monoclinic ZrO2 [P21/c], Ca on Zr's site, net spin 1 μB at charge -1 and 0 μB at charge -2 / DD-r2SCAN (remark: one charge is never the lowest (negative U); such values missed their lab check) / vertical emission energy for radiative capture of an electron by the defect in charge state -1 3.30 eV
monoclinic HfO<sub>2</sub>, pair made of a niobium atom occupying a hafnium lattice site and a vacant oxygen site (Nb<sub>Hf</sub>–Va<sub>O</sub>), O site, CN = 3 (Hf), d<sub>avg</sub> = 2.08 Å, M = 0 μB (q = +3), 1 μB (q = +2) / HISS (remark: the pair isn't bound at some charges; such values missed their lab check) / vertical emission energy for radiative capture of an electron by the defect in charge state +3 1.86 eV / E<sub>abs</sub> for electron photoemission to the conduction band from q = +2 (vertical) 4.19 eV
α-Al2O3 [R-3c], Br on O's site, net spin 1 μB at charge +4 and 2 μB at charge +3, in a metastable form at charge +3 / DFT (r2SCAN) (remark: it has rearranged away from the named sites; one charge is never the lowest (negative U); the spin is unsure; a lower electronic state was found; an unsure charge correction; such energies were too low in their lab check) / vertical emission energy for radiative capture of an electron by the defect in charge state +4 4.51 eV / vertical optical transition energy for hole ionization at q = +4 2.64 eV
hexagonal GaN, pair made of a vacant gallium site and interstitial hydrogen (Va<sub>Ga</sub>–H<sub>i</sub>), total magnetization (μB): 2 for q = 0, 1 for q = -1 / DFT (r2SCAN) (remark: the spin is unsure; such energies were too low in their lab check) / vertical emission energy for radiative capture of an electron by the defect in charge state 0 1.15 eV / E<sub>abs</sub> for electron photoemission to the conduction band from q = -1 (vertical) 1.86 eV / vertical PL energy, valence band hole captured by the defect at q = -1 0.50 eV / vertical optical transition energy for hole ionization at q = 0 1.21 eV